According to r2SCAN, Al4Zn3CuLa2 [P-4m2, tetragonal] has an imaginary dielectric function ε2 (interband only) at 3 eV of 15 and an imaginary dielectric function ε2 (interband only) at 5 eV of 8.4.
According to r2SCAN, Y8As3Se5 [R-3m] has an imaginary dielectric function ε2 (interband only) at 3 eV of 3.9 and an imaginary dielectric function ε2 (interband only) at 5 eV of 8.0.
According to r2SCAN, Ni2Ta4C [Fd-3m, cubic] has an imaginary dielectric function ε2 (interband only) at 3 eV of 16 and an imaginary dielectric function ε2 (interband only) at 5 eV of 12.
According to r2SCAN, Rh3HfY2 [P-3m1, trigonal] has an imaginary dielectric function ε2 (interband only) at 0.5 eV of 73, an imaginary dielectric function ε2 (interband only) at 0.75 eV of 34, an imaginary dielectric function ε2 (interband only) at 1 eV of 24, an imaginary dielectric function ε2 (interband only) at 1.25 eV of 18, an imaginary dielectric function ε2 (interband only) at 1.5 eV of 14 and an imaginary dielectric function ε2 (interband only) at 2 eV of 11.
According to r2SCAN, Ca3Pt2Au [P4/mmm] has an imaginary dielectric function ε2 (interband only) at 3 eV of 5.3 and an imaginary dielectric function ε2 (interband only) at 5 eV of 4.3.
According to r2SCAN, Y4Pd15Sn [P4/mmm] has an imaginary dielectric function ε2 (interband only) at 3 eV of 19 and an imaginary dielectric function ε2 (interband only) at 5 eV of 10.
According to r2SCAN, Hf4Ge2CN [P-3m1] has an imaginary dielectric function ε2 (interband only) at 3 eV of 15 and an imaginary dielectric function ε2 (interband only) at 5 eV of 7.8.
According to r2SCAN, Ga3ZnAu4Sr2 [P-4m2, tetragonal] has an imaginary dielectric function ε2 (interband only) at 0.5 eV of 72, an imaginary dielectric function ε2 (interband only) at 0.75 eV of 31, an imaginary dielectric function ε2 (interband only) at 1 eV of 28, an imaginary dielectric function ε2 (interband only) at 1.25 eV of 30, an imaginary dielectric function ε2 (interband only) at 1.5 eV of 26 and an imaginary dielectric function ε2 (interband only) at 2 eV of 20.
According to r2SCAN, In5MgSc2 [Pbam, orthorhombic] has an imaginary dielectric function ε2 (interband only) at 0.5 eV of 29, an imaginary dielectric function ε2 (interband only) at 0.75 eV of 23, an imaginary dielectric function ε2 (interband only) at 1 eV of 27, an imaginary dielectric function ε2 (interband only) at 1.25 eV of 42, an imaginary dielectric function ε2 (interband only) at 1.5 eV of 46 and an imaginary dielectric function ε2 (interband only) at 2 eV of 31.
At the r2SCAN level, BaPdAlSi2 [I-4m2] shows an imaginary dielectric function ε2 (interband only) at 0.5 eV of 7.7, an imaginary dielectric function ε2 (interband only) at 0.75 eV of 19, an imaginary dielectric function ε2 (interband only) at 1 eV of 23, an imaginary dielectric function ε2 (interband only) at 1.25 eV of 14, an imaginary dielectric function ε2 (interband only) at 1.5 eV of 19 and an imaginary dielectric function ε2 (interband only) at 2 eV of 17.
According to r2SCAN, Pd5BaSi2 [Immm, orthorhombic] has an imaginary dielectric function ε2 (interband only) at 3 eV of 10 and an imaginary dielectric function ε2 (interband only) at 5 eV of 4.6.
At the r2SCAN level, SnAg2Mg8 [C2/m, monoclinic] shows an imaginary dielectric function ε2 (interband only) at 3 eV of 6.1 and an imaginary dielectric function ε2 (interband only) at 5 eV of 1.2.
According to r2SCAN, Y4GeAs2Se [P2/m, monoclinic] has an imaginary dielectric function ε2 (interband only) at 3 eV of 8.9 and an imaginary dielectric function ε2 (interband only) at 5 eV of 9.2.
At the r2SCAN level, InAu6Y2 [C2/m, monoclinic] shows an imaginary dielectric function ε2 (interband only) at 3 eV of 11 and an imaginary dielectric function ε2 (interband only) at 5 eV of 5.8.
At the r2SCAN level, GaRh3LaB [Cmcm, orthorhombic] shows an imaginary dielectric function ε2 (interband only) at 3 eV of 13 and an imaginary dielectric function ε2 (interband only) at 5 eV of 6.7.
According to r2SCAN, Rh2MgP2 [I4/mmm, tetragonal] has an imaginary dielectric function ε2 (interband only) at 3 eV of 9.1 and an imaginary dielectric function ε2 (interband only) at 5 eV of 9.4.